trigonal Mo4S2Se5Te (space group #156); DFT (PBEsol) (remark: doubtful: it includes the strain energy of another functional's geometry); formation energy -0.70 eV/atom
trigonal GaIn3TeSeS2 (space group #156), (2+2) SL; r2SCAN+D3(BJ); formation energy -0.62 eV/atom